First-principles data

compound; system; method; remark; result
amorphous In-Ga-Zn-O (In:Ga:Zn = 1:4:1); "Ga atom (bonded to 4 O; 3.49 Å from the defect) at an O vacancy (charge 0; the missing O was bonded to 3 Ga; nearest metals Ga at 2.2 Å, Ga at 2.3 Å, Ga at 2.3 Å, Zn at 2.8 Å and Ga at 3.1 Å)"; LAK on r2SCAN geometries; "such values missed their lab check; a learned potential made the glass; includes a lasting rearrangement of the glass"; ⁷¹Ga quadrupole coupling C_Q (eQV_zz/h) -20.0 MHz
amorphous In-Ga-Zn-O (In:Ga:Zn = 3:2:1); "Ga atom (bonded to 4 O; 3.07 Å from the defect) at an O vacancy (charge +2; the missing O was bonded to 2 In, 1 Ga and 1 Zn; nearest metals In at 2.5 Å, Zn at 2.5 Å, In at 2.6 Å, Ga at 3.1 Å and Ga at 3.1 Å)"; LAK on r2SCAN geometries; "such values missed their lab check; a learned potential made the glass"; ⁷¹Ga quadrupole coupling C_Q (eQV_zz/h) 22.2 MHz
amorphous indium-gallium oxide (1:2 In:Ga); Ga atom (bonded to 4 O at 1.76 to 1.92 Å), quenched sample no. 7, free of defects; DFT (r2SCAN); "such values missed their lab check; a learned potential made the glass; the sign means little, as η is near 1"; "⁷¹Ga quadrupole coupling C_Q (eQV_zz/h) 19.2 MHz; quadrupolar asymmetry 0.97"
amorphous InGaZnO4; "Ga atom (bonded to 4 O; 2.21 Å from the defect) at an O vacancy with one H 3.4 Å away (charge -1; as H on metal; the missing O was bonded to 3 In and 1 Ga; the metals nearest to the vacant site are Ga at 1.5 Å, Zn at 1.9 Å, Ga at 2.2 Å, Zn at 3.2 Å and Ga at 3.3 Å)"; DFT (r2SCAN); "such values missed their lab check; a learned potential made the glass; metals trap two of the electrons, and in HSE06 such forms are almost never as stable as charge +1"; "⁷¹Ga quadrupole coupling C_Q (eQV_zz/h) 24.4 MHz; quadrupolar asymmetry 0.64"
amorphous gallium-zinc oxide (1:1 Ga:Zn); "Ga atom (bonded to 4 O; 3.66 Å from the defect) at an O vacancy holding one H (charge -1; as H on metal; the missing O was bonded to 2 Ga and 1 Zn; nearest metals Ga at 1.2 Å, Ga at 1.8 Å, Zn at 2.1 Å, Ga at 3.4 Å and Ga at 3.7 Å)"; HSE06 on r2SCAN geometries; "such values missed their lab check; a learned potential made the glass; metals trap two of the electrons"; ⁷¹Ga quadrupole coupling C_Q (eQV_zz/h) -21.2 MHz
amorphous In-Ga-Zn-O (In:Ga:Zn = 1:1:4); "Ga atom (bonded to 4 O; 2.73 Å from the defect) at an O vacancy (charge +2; the missing O was bonded to 1 In, 1 Ga and 2 Zn; nearest metals Zn at 2.6 Å, In at 2.6 Å, Ga at 2.7 Å, Zn at 2.8 Å and Ga at 3.2 Å)"; DFT (r2SCAN); "such values missed their lab check; a learned potential made the glass"; "⁷¹Ga quadrupole coupling C_Q (eQV_zz/h) 17.8 MHz; quadrupolar asymmetry 0.29"
amorphous In-Ga-Zn oxide (In:Ga:Zn = 2:3:1); "Ga atom (bonded to 4 O; 3.73 Å from the defect) at an O vacancy holding one H (charge +1; as H on metal; the missing O was bonded to 1 In and 2 Ga; nearest metals Ga at 1.6 Å, In at 2.5 Å, Ga at 2.8 Å, Ga at 2.8 Å and In at 3.2 Å)"; LAK on r2SCAN geometries; "such values missed their lab check; a learned potential made the glass; includes a lasting rearrangement of the glass"; ⁷¹Ga quadrupole coupling C_Q (eQV_zz/h) -7.7 MHz
amorphous Ga2O3; "Ga atom (bonded to 4 O; 3.68 Å from the defect) at interstitial H (charge -1; as H on metal; nearest metals Ga at 1.5 Å, Ga at 2.2 Å, Ga at 2.7 Å, Ga at 2.8 Å and Ga at 2.9 Å)"; DFT (r2SCAN); "such values missed their lab check; a learned potential made the glass; usually not the lowest form at this charge"; "⁷¹Ga quadrupole coupling C_Q (eQV_zz/h) -17.8 MHz; quadrupolar asymmetry 0.65"